crystal, space group, case, theory, remark, result
gas-phase dissociative ionization e⁻ + PhCOOH → C7H5O2⁺ (SMILES [O]C(=O)c1ccccc1) (rearranged) + H + 2 e⁻, -, parent molecule: benzoic acid, B2GP-PLYP-D3(BJ)//ωB97X-D3(BJ), this method's mean absolute error is over its lab check's limit, 0 K thermochemical threshold energy 11.93 eV
α-Si3N4, -, hydrogen interstitial (H_i), r2SCAN with HSE06 band edges, a lower state may be missing; the host's gap may be too narrow, (1+/1-) level relative to the valence band maximum 3.74 eV; (1+/1-) level's depth below the conduction band minimum 2.39 eV
3C-SiC, -, "scandium incorporated on the carbon sublattice (ScC), net charge +1, off-centre Sc in the optimised geometry, akin to an interstitial with an adjacent vacancy", HSE06, "from a small supercell, whose images affect the defect strongly", "length of each of the 3 shortest Sc–C contacts, counting neighbors of Sc and of its unrelaxed position 2.13 Å; k_stretch(Sc–C) for the 3 nearest C neighbouring Sc or its starting site 9.1 eV/Å²; length of each of the 3 shortest Sc–Si contacts, counting neighbors of Sc and of its unrelaxed position 2.30 Å; k_stretch(Sc–Si) for the 3 nearest Si neighbouring Sc or its starting site 15.9 eV/Å²; distance r(Sc–Si) to the 4th nearest Si (counting atoms neighbouring Sc or its site before relaxation) 2.93 Å; k_stretch(Sc–Si) for the 4th closest Si to Sc among those adjacent to it or to its initial site 1.6 eV/Å²"
reaction ReO(OH)(g) → Re(OH)(g) + O(g), -, -, B2GP-PLYP-D3(BJ)//ωB97X-D3(BJ), not checked against measurements, BDE(0 K) 6.87 eV
gaseous NH2Br, -, name: bromoamine, B2GP-PLYP-D3(BJ)//ωB97X-D3(BJ), -, VIE 9.95 eV
reaction Ni(CH2CHCH2)2(g) + AlI3(g) → NiAl(s) + 3 C2H2(g) + 1/2 H2(g) + 3 HI(g), -, -, ωB97M-V with measured sublimation enthalpies and rev-vdW-DF2's formation energy of the solid, this method missed its lab check, enthalpy change of the reaction at 298 K 6.24 eV
the reaction Ta(NH2)(HF)F4* → Ta(NH2)F4* + HF* on N-terminated ε-TaN(10-11), -, -, r2SCAN+rVV10//rev-vdW-DF2, "the same calculation in rev-vdW-DF2 missed its lab check; the barrier may be far too high, as the path may not begin at the reactant's lowest pose; no saddle, as the path falls straight to the products; a reactant or product has no intact minimum", energy barrier of the proposed pathway from the adsorbed reactant 1.13 eV
gaseous CuCp(NCMe), -, name: (acetonitrile)(cyclopentadienyl)copper, r2SCAN-D4//ωB97X-D3(BJ), not checked against measurements, VIE 6.68 eV; adiabatic ionization energy (AIE) 6.59 eV; adiabatic electron affinity EA_ad (anion undergoes rearrangement) 0.18 eV; anion VDE (rearranged anion structure) 1.20 eV
parallel-stacked bilayer HfSe2 (AbC AbC), -, "stacking written from the bottom layer up, anion sites capitalized", r2SCAN+rVV10, not checked against measurements, VB edge position at Γ relative to E_vac on the upper side -5.879 eV; layer 1 character of the valence-band maximum (bottom layer = 1) 50 %; layer 2 character of the valence-band maximum (bottom layer = 1) 50 %; E_CBM at M w.r.t. the vacuum above the top surface -5.015 eV; layer 1 contribution to the CBM (layers counted from the bottom) 50 %; layer 2 contribution to the CBM (layers counted from the bottom) 50 %
CsCl-type MgAu, -, -, RPBE, not checked against measurements, ρ₀λ product (constant mean free path approximation) 9.10 ×10⁻¹⁶ Ω m²
α-MoSi2, I4/mmm, rhodium incorporated on the molybdenum sublattice (RhMo), PBEsol, not checked against measurements, "relaxation volume ΔV_rel -0.4 Å^3; formation energy sensitivity to equibiaxial tensile strain in the (001) plane, ∂E_form/∂ε -24 meV/%; dE_f/dε (uniaxial stress ∥ [100], tensile ε > 0) -9 meV/%"
amorphous Al2O3 with 7.2×10¹⁴ OH/cm², -, "reaction O-H* + acetone → O-(acetone·H)*, 1.11 nm² of surface per supercell", optB88-vdW//r2SCAN+rVV10, r2SCAN+rVV10 missed its lab check on barriers; one patch of a glass that a learned potential made; the slab has a lower form, TS energy relative to separated reactants 0.05 eV
(0001) facet of LaF3, -, "reaction La* + 3 F* + Hacnac(g) → La vacancy + LaF2(acnac)(g) + HF(g) (acnac = 4-iminopent-2-en-2-olate) at a top La atom (originally bonded to 9 F), periodic surface cell, 1.33 nm² in area", HSE06-D3(BJ)//r2SCAN+rVV10, r2SCAN+rVV10 missed its lab check on which materials etch, overall reaction energy per atom removed 5.79 eV
bare Mo(110) slab, -, "Ru atom (bonded to 7 C, and to 3 Mo of the surface) of intact adsorbed (benzene)(1,3-cyclohexadiene)ruthenium, θ = 0.89 nm⁻²", RPBE ΔSCF on r2SCAN+rVV10 geometries, "its lab check passed, but had no case like this; partly dissociated, with a bond stretched by over 18%; its calibration, in a metal, may not carry over; less sure for a transition metal in a compound", "Ru 3d5/2 BE (vs. EF, one-point calibration to experiment) 280.29 eV"
a-InGaZnO4 model prepared by cooling at 270 K/ps, -, "O atom (bonded to 2 Ga and 2 Zn; 2.48 Å from the defect) at interstitial H (charge +1; as a hydroxyl; nearest metals Ga at 2.3 Å, Zn at 2.5 Å, Zn at 2.6 Å, Ga at 2.6 Å and Zn at 2.8 Å)", r²SCAN, such values missed their lab check; a learned potential made the glass; includes a lasting rearrangement of the glass, ¹⁷O QCC (C_Q) 3.82 MHz; quadrupolar asymmetry parameter ηQ 0.67
pseudomorphic Co film on Ta(110), -, -, RPBE, the same calculation in r2SCAN+rVV10 missed its lab check on wetting, "incremental formation energy per atom of layer 1 vs. unstrained bulk metal (negative values indicate wetting) -0.05 eV; formation energy per atom of monolayer 2 relative to the unstrained bulk metal 0.48 eV; formation energy per atom of monolayer 3 relative to the unstrained bulk metal 0.41 eV; Δγ = (EML/sub − E_sub − N E_bulk)/A -0.11 J m-2; Eb(1 ML) = (E_slab + N E_atom − EML/slab)/N 4.40 eV; energy of the substrate-capped first monolayer relative to the uncapped overlayer, per film atom 0.31 eV"
"a 3-atom Co cluster on TiN(111), with a full layer of NH in the places of the next N", -, unreacted with the surface, r2SCAN+rVV10, this method missed its lab check; an idealized termination, energy of the heaped or upright form less the flat-lying form 1.49 eV
δ-Ni5Ga3, -, in the setting with a < b, r2SCAN + Boltzmann transport, this method missed its lab check, "electron mean free path λ along a at 295 K, from the ρλ product and the phonon-limited resistivity 9.72 nm; electron mean free path λ along b at 295 K, from the ρλ product and the phonon-limited resistivity 9.98 nm; c-axis electron mean free path at 295 K, ρλ/ρph 9.69 nm; electron mean free path along [100], weighted by contribution to the current, at 295 K 11.0 nm; b-axis electron mean free path at 295 K (current-weighted average) 11.2 nm; current-weighted electron mean free path along the c axis at 295 K 10.6 nm"
"O2 adsorbed on dehydrated a-SiO2 with strained, exposed Si sites and a free OH density of 1.4 nm⁻²", -, "non-dissociative adsorption, θ = 0.69 nm⁻²", r2SCAN+rVV10, "one small patch, and a learned potential made the glass; the surface is metastable, as it has a lower form", "Q_Bader(adsorbate), net -0.01 e; E_vac(after adsorption) − E_vac(before adsorption) 0.02 eV; magnitude of the net Hirshfeld spin moment on the adsorbate 1.97 μ_B"
VO(NH2)⁺ + NH2 + 2e⁻ channel in electron ionization of gas-phase VO(NH2)2, -, -, PBE0-D3(BJ)//ωB97X-D3(BJ), not checked against measurements, 0 K thermochemical threshold energy 11.43 eV
wurtzite AlN, P63mc, "Ti on Al's site next to interstitial H, charge 0, Cs symmetry, local vibrational mode: the 2nd highest of 3", PBEsol at r2SCAN's lattice, -, harmonic vibrational frequency 1409 cm⁻¹
"aqueous conversion of [Ge(C2H4NO2)(OH)3(H2O)] (distorted octahedral, singlet, ligand bound by 1 amine N and 1 carboxyl O) to [Ge(C2H5NO2)(OH)4] (trigonal bipyramidal, singlet, ligand bound by 1 carboxyl O, protonated at amine N)", -, "balanced by liquid water; ligand, in any protonation state: glycinate", ωB97M-V/SMD//B3LYP-D4 with no outer waters, not checked against measurements, standard free energy change ΔG° at 25 °C 3.7 kJ/mol
single Cu adatom at an A-type step on Cu(111) with Ta in every other edge site, -, -, transition-state theory on RPBE with r2SCAN+rVV10's prefactor, "the same calculation in r2SCAN+rVV10 missed its lab check on barriers; the added element's arrangement is assumed; the prefactor is assumed, and may be tenfold off; only a scale, as the barrier is under 3 kT", step-down rate per path via exchange with a step-edge atom at 250 °C 1.1e+11 s⁻¹; step-down rate per path via exchange with a step-edge atom at 400 °C 2.1e+11 s⁻¹
a free-standing (101) film of 8 cation layers cut from polar orthorhombic (Pca21) HfO2, -, "polar axis c, with 1 × (O²⁻ added on the positive face and O²⁻ taken off on the negative face) per 36 Å² cell", one-shot HSE06 on r2SCAN+rVV10 orbitals and geometries, this method missed its lab check; the k-mesh can miss a band edge, ionization energy (IE) from the bulk VBM at the face with positive polarization charge 7.53 eV; ionization energy from the bulk VBM at the negative polar surface 6.22 eV
iron-doped tetragonal ZrO2 (space group P42/nmc) with Fe on 12.5% of its cation sites and compensating vacancies on 3.12% of its O sites, -, "relaxed lattice parameters and positions (zero stress), one Zr28Fe4O62 SQS, no configurational averaging", r2SCAN+rVV10, "not checked against measurements; the tetragonal cell is distorted, and is tetragonal only on average", average high-frequency dielectric constant ε∞ 5.22
the reaction SiHCl* → SiH* + Cl* on Si-terminated Mo3Si(110), -, -, RPBE//rev-vdW-DF2, not checked against measurements, ΔE_rxn (species adsorbed separately) 0.23 eV
the gas-phase dissociative electron attachment e⁻ + Ti(SiCl3)Cl3 → TiCl3⁻ + SiCl3, -, -, B2GP-PLYP-D3(BJ)//ωB97X-D3(BJ), not checked against measurements, 0 K thermochemical threshold energy 0.00 eV
C-type Y2O3, -, "lanthanum incorporated on the yttrium sublattice (LaY), 8a site, CN = 6 (O), d_avg = 2.28 Å", DD-RSH-CAM, less sure for a partly filled d or f shell; the carriers may be the host's own; a charge may not be stable; the host's gap may be too wide, (0/1-) level relative to the valence band maximum 6.37 eV; (0/1-) level's depth below the conduction band minimum 0.72 eV
elementary step CHNCHC* → CCHNC* + H* at the Co/Si-terminated (100) surface of CoSi, -, -, RPBE//rev-vdW-DF2, not checked against measurements, ΔE_rxn (species adsorbed separately) 0.32 eV
W(110) (clean surface), -, "bis(tert-butylimido)bis(dimethylamido)molybdenum adsorbed on a full inhibitor layer of butanethiol (bound by BuSH → C4H9* + S* + ½ H2; 2.7 per nm²), less one molecule per cell,, 1.48 nm² of surface per supercell", optB88-vdW//r2SCAN+rVV10, not checked against measurements, "adsorption energy for molecular (undissociated) adsorption, negative if favorable -1.29 eV"
bare Ru(0001), -, "reaction CoCp(CO)2 → Co(C5H5)(CO)* + CO* (CoCp(CO)2 = dicarbonyl(cyclopentadienyl)cobalt) at a full inhibitor layer of aniline (bound by aniline → C6H6N* + ½ H2; 1.9 per nm²), less one molecule per cell,, 1.57 nm² cell", rev-vdW-DF2//r2SCAN+rVV10, not checked against measurements, "TS energy relative to separated reactants -3.01 eV; reaction barrier from the adsorbed state 0.47 eV; reaction energy to the adsorbed products, relative to the separated reactants -3.82 eV"
gas-phase dissociative ionization e⁻ + Ge(vinyl)3 → Ge(vinyl)2⁺ + C2H3 + 2 e⁻, -, -, B2GP-PLYP-D3(BJ)//ωB97X-D3(BJ), not checked against measurements, 0 K thermochemical threshold energy 10.09 eV